Computed values

As5BiY6 (C2/m) by hybrid DFT (HSE06) => calculated band gap Eg 0.00 eV
NiP2Y (100) surface (I-4m2), 5.7 Å thick layer by hybrid DFT (HSE06) => calculated band gap Eg 0.00 eV
Ca2NSbSr (P4/mmm) by hybrid DFT (HSE06) => calculated band gap Eg 0.94 eV
BiRhSr (P2_1/m) by DFT-PBEsol => calculated band gap Eg 0.00 eV
ordered Zr0.6Ti0.4N (010) surface (Immm), 4.4 Å thick layer by DFT (LDA) => calculated band gap Eg 0.00 eV
Co2NiTa (100) surface (I-4m2), 5.4 Å thick layer by DFT-PBEsol => calculated band gap Eg 0.00 eV
Co4Rh (10-11) surface (R-3m), 4.4 Å thick layer by optB88-vdW => calculated band gap Eg 0.00 eV
Sb6S2Se2Te5 (C2/m), sheet, 2 layers by rVV10 => calculated band gap Eg 0.40 eV
Fe5Ir (P4/mmm) by DFT (r2SCAN) => calculated band gap Eg 0.00 eV
OTeZr (P4/nmm), two-dimensional crystal, 2-layer by DFT-PBEsol => calculated band gap Eg 0.59 eV
Pt5Ni (Cmmm) by DFT (r2SCAN) => calculated band gap Eg 0.00 eV
InAlGa3P3As2 (Cm) by hybrid DFT (HSE06) => calculated band gap Eg 2.06 eV
Ba2F6Mg (10-10) surface (P-3m1), 14.9 Å thick layer by DFT (r2SCAN) (remark: doubtful) => calculated band gap Eg 5.84 eV
RuCo2Ni3Al6 (P2/m), (100) surface, 6.0 Å film by DFT-PBEsol => calculated band gap Eg 0.00 eV
Ir4Ti4Zr5 (110) surface (I4/m), 22.4 Å thick layer by hybrid DFT (HSE06) => calculated band gap Eg 0.00 eV
CuIn4LiP2S4 (Pmn2_1) by hybrid DFT (HSE06) => calculated band gap Eg 1.40 eV
Cu2GePd6 (10-10) surface (P-62m), 6.3 Å thick layer by HSE03 => calculated band gap Eg 0.00 eV
CuGa2InO4 (11-20) surface (P-6m2), 4.5 Å thick layer by hybrid DFT (HSE06) => calculated band gap Eg 0.95 eV
Cd2Hg4S5Se (P1) by hybrid DFT (HSE06) => calculated band gap Eg 0.85 eV
NpSi (Cmcm) by hybrid DFT (HSE06) => calculated band gap Eg 0.00 eV
Ir3Rh2 (I4/mmm) by HSE12s => calculated band gap Eg 0.00 eV
Au2Pd5Zn2 (001) surface (C2/m), 11.3 Å thick layer by WC => calculated band gap Eg 0.00 eV
Ag2Al6As3PTe4 (Fmm2) by HISS => calculated band gap Eg 1.71 eV
PdSe4Sn (P2_1/c) by hybrid DFT (HSE06) => calculated band gap Eg 0.00 eV
PtSeO3 (P21/m) by mBJ => calculated band gap Eg 2.22 eV
GaHf2Zn2 (110) surface (Cmmm), 12.0 Å thick layer by HSE12+SOC => calculated band gap Eg 0.00 eV
Ti2Fe (I4/mmm), (110) surface, 8.3 Å film by DFT (LDA) => calculated band gap Eg 0.00 eV
Co2GeNSr (Cmcm) by vdW-DF3-opt2 => calculated band gap Eg 0.00 eV
Li2H6PtO6 (P-3), sheet, 2 layers by HSEsol => calculated band gap Eg 4.76 eV
RaCa2As2 (P-3m1), (11-20) surface, 12.2 Å film by hybrid DFT (HSE06) => calculated band gap Eg 1.47 eV
CuInS3Sr (001) surface (P2_1/m), 8.1 Å thick layer by hybrid DFT (HSE06) => calculated band gap Eg 1.51 eV
AlAuHf (11-20) surface (P6_3/mmc), 8.9 Å thick layer by DFT (LDA) => calculated band gap Eg 0.00 eV